First-principles data

Calculations on a (11$\bar{2}$0)-oriented Cu$_2$InMg surface (space group P6$_3$/mmc) (film thickness 10.9 Å) with mBEEF yield a work function of 4.57 eV.
With HISS+SOC, we obtain for the (11-20) surface of Cd4S3Te (space group R3m) (6.3 Å film) a computed smallest direct gap of 2.618 eV.
With PBEsol, we obtain for the (10-10) surface of YPd2Sb (space group P63/mmc) (11.7 Å film) an E$_{surf}$ of 1.50 J/m².
Calculations on a $\mathrm{Na_{Cd}}$ center in chalcopyrite CdP$_2$Si (1 out of 8) with HSE06 (remark: doubtful: it includes the strain energy of another functional's geometry) yield an energy of substitution of 1.39 eV.
With r2SCAN, we obtain for the (010) surface of La2CoPtGe4 (space group Amm2) (10.7 Å film) a work function of 3.74 eV.
Calculations on Br substituting for Cl in a sheet of TlOCl (1 in 8) with HSEsol (remark: doubtful) yield an ionisation energy of 8.31 eV.
With r²SCAN+rVV10, we obtain for AgBiNi$_6$ (space group P4/mmm) (remark: doubtful) a magnetization M of 0.28 μB per atom.
Calculations on IrMgP (space group P2$_1$/c) with mBEEF yield a density of electronic states g(E) within roughly 0.4 eV on either side of the Fermi level of 0.205 states/eV per atom.
Calculations on a free-standing 2D crystal of MnSe$_4$Sn (space group C2/m) (1 layer thick) with PBEsol+SOC yield a density of electronic states g(E) within roughly 0.2 eV on either side of the Fermi level of 0.229 states/eV per atom, a largest atomic spin magnetic moment of 3.021 μ_B and a largest absolute orbital contribution to an atom's magnetic moment of 0.036 μ_B.
Calculations on a (010)-oriented Al$_6$NbW surface (space group C2/m) (film thickness 9.7 Å) with PET-OMat-S (machine-learned potential) yield an E$_{surf}$ of 1.80 J/m².
Calculations on a neutral $\mathrm{Sc_{i}}$ center in Ga$_2$NiSc$_6$ (space group P$\bar{6}$2m) (27-site supercell) with r2SCAN yield a largest displacement of a host atom of 0.913 Å.
With HISS, we obtain for a (010)-oriented InNa$_5$O$_4$ surface (space group Pmmn) (film thickness 15.2 Å) a computed smallest direct gap of 3.393 eV.
Calculations on a (010)-oriented AuBaBiSe$_3$ surface (space group P2$_1$/m) (film thickness 8.5 Å) with WC (remark: doubtful: the cells may differ in a second way, such as a distortion that only some of them made, so their differences needn't come from the stated change) yield an electron affinity χ of 4.23 eV.
With BEEF-vdW, we obtain for a $\mathrm{Pb_{Au}}$ center in delta-AuSn (1 out of 16) (remark: doubtful: it includes the strain energy of another functional's geometry) an energy of substitution of 1.10 eV.
Calculations on the (100) surface of Pb4S3Se (space group P21/m) (7.9 Å film) with MS0 yield an electron affinity χ of 3.28 eV.
Calculations on the (110) surface of Sr4O3F2 (space group C2/m) (10.2 Å film) with r2SCAN yield an ionisation energy of 3.69 eV.
Calculations on C$_3$Hf$_3$MoN (space group Amm2) with PBEsol yield a reflectivity R(λ = 589 nm) of 43.36 %, a refractive index n (λ = 589 nm) of 2.416, an imaginary part of the refractive index at 589 nm of 2.322, a refractive index n (λ = 193 nm) of 2.128 and an imaginary part of the refractive index at 193 nm of 2.062.
Calculations on a (100) thin film of CuLi$_5$O$_4$ (thickness ≈ 10 Å, indices referred to the ordered cell) with PBEsol+DMFT yield a computed electronic band gap of 1.82 eV.
With PET-OMat-S (machine-learned potential), we obtain for a $\mathrm{Mg_{Bi}}$ center (next to 6 Te) in Bi$_3$STe$_2$ (space group P$\bar{3}$m1) (1 out of 18) (remark: doubtful: it includes the strain energy of another functional's geometry) an energy of substitution of -1.16 eV.
With HSE06, we obtain for YGa6Al (space group P4/mmm) a density of electronic states g(E) within roughly 0.4 eV on either side of the Fermi level of 0.334 states/eV per atom.
Calculations on a $\mathrm{Co_{Cu}}$ center in CdCu$_2$SnTe$_4$ (space group I$\bar{4}$2m) (1 out of 8) with PBE0-1/3 (remark: doubtful: the moment doesn't fit the electron count, so bands are partly filled on this k-mesh) yield a computed largest eigenvalue gap in the neighborhood of the Fermi level of 0.997 eV, a computed highest occupied to lowest unoccupied eigenvalue gap of 0.000 eV, a net spin magnetisation per cell of 2.75 μ_B and a largest atomic spin magnetic moment of 2.623 μ_B.
Calculations on the (001) surface of IrSbTe (space group P213) (12.8 Å film) with HSE06 yield a computed electronic band gap of 0.81 eV.
Calculations on a neutral $\mathrm{O_{i}}$ center in Ba$_8$IrO$_2$ (space group P$\bar{1}$) (33-atom supercell, referenced to the pure elements) with HSE06 (remark: doubtful: it includes the strain energy of another functional's geometry) yield a formation energy E$_f$ of -4.60 eV.
Calculations on AgBaGaMg$_2$ (space group I4mm) with PBEsol yield an atomic volume of 25.4 Å3/atom.
With HSE12s, we obtain for AsB$_3$N$_2$ (space group P3m1) a density of electronic states g(E) within roughly 0.4 eV on either side of the Fermi level of 0.060 states/eV per atom.
Calculations on a (110)-oriented Cu$_3$Ni surface (space group P4/mmm) (film thickness 3.5 Å) with HISS (remark: doubtful) yield a density of electronic states g(E) within roughly 0.2 eV on either side of the Fermi level of 0.251 states/eV per atom.
Calculations on a neutral $\mathrm{S_{i}}$ center in Cd$_6$SSe$_2$Te$_3$ (space group P$\bar{4}$m2) (24-site supercell) with HSE06 yield a computed largest eigenvalue gap in the neighborhood of the Fermi level of 1.437 eV and a computed highest occupied to lowest unoccupied eigenvalue gap of 1.437 eV.
With vdW-DF-cx, we obtain for Ca$_3$O$_8$SrZn$_4$ (space group Pm) (remark: doubtful: it includes the strain energy of another functional's geometry) an excess enthalpy over a mechanical mixture of Pnma SrZnO$_2$ and Pnma CaZnO$_2$ of 11.76 meV per atom.
Calculations on a (311)-oriented L12 Rh$_3$V surface (film thickness 4.5 Å) with r2SCAN yield a density of electronic states g(E) within roughly 0.2 eV on either side of the Fermi level of 0.768 states/eV per atom.
Calculations on a (010)-oriented CdKSnTe$_4$Tl surface (space group I222) (film thickness 8.4 Å) with r2SCAN yield an E$_{surf}$ of 0.18 J/m².
Calculations on a (010)-oriented AuNiZn$_3$ surface (space group P2$_1$/m) (film thickness 7.3 Å) with vdW-DF-C09 yield a computed electronic band gap of 0.00 eV.
With GAM, we obtain for a $\mathrm{Sn_{As}}$ center (site 3 of 5) in As$_5$Ga$_6$P (space group Pm) (1 out of 10) a computed highest occupied to lowest unoccupied eigenvalue gap of 0.000 eV.